Calculated properties

DFT-HSE06 gives the neutral Cu vacancy in CuGa2Te4 in I-42m (35-atom cell, from the pure elements) (remark: doubtful: it includes the strain energy of another functional's geometry) an E_form of 0.21 eV. DFT (LDA) gives the neutral Cu vacancy in CuGe in P63/mmc (32-atom cell, Ge-rich) (remark: doubtful: it includes the strain energy of another functional's geometry) an E_form of 0.86 eV. DFT-HSE06 gives the neutral Sr vacancy in Sr3Ga3Ge2TaO14 in P321 (46-atom cell, from the pure elements) (remark: doubtful: it includes the strain energy of another functional's geometry) an E_form of 11.37 eV. DFT-PBEsol gives a neutral Mo-on-Zr antisite defect in HfZrMoN3 in P63mc (48-atom cell, from the pure elements) an E_form of 2.57 eV. PET-MAD-S 1.6 (machine-learned potential) gives a neutral Pt vacancy (next to 12 Pt) in Pt7Ge in Fm-3m (32-atom cell, Pt-rich) an E_form of 1.03 eV. PET-OMat-S+D3(BJ) (machine-learned potential) gives the neutral Ga vacancy (site 3 of 3) in In3Ga3As2Sb4 in P3m1 (36-atom cell, from the pure elements) an E_form of 2.13 eV. DFT-PBEsol gives a neutral Ir vacancy in Mg2Ir2Al in Immm (30-atom cell, from the pure elements) an E_form of 1.62 eV. DFT-r2SCAN predicts that a neutral vanadium-on-Si antisite defect (9-fold site) in TaVSi in P-62m (27-atom cell, from the pure elements) (remark: doubtful) has an E_form of 3.08 eV. DFT-HSE06 gives the neutral O vacancy (next to 2 Ga and 1 Ta) in GaTaO4 in Pnc2 (24-atom cell, from the pure elements) an E_form of 5.13 eV. MACE-MPA-0 (machine-learned potential) gives a neutral Ru-on-Cu antisite in Ru2CoCu in P-6m2 (36-atom cell, from the pure elements) an E_form of 0.05 eV. rVV10 predicts that the neutral W vacancy (site 1 of 2) in W2MoVSe8 in Pmm2 (24-atom cell, from the pure elements) has an E_form of 4.04 eV. DFT (LDA) predicts that the neutral S vacancy (next to 1 Cd and 3 Mg) in Mg3Cd4S4Se3 in P1 (28-atom cell, from the pure elements) (remark: doubtful: it includes the strain energy of another functional's geometry) has an E_form of 4.03 eV.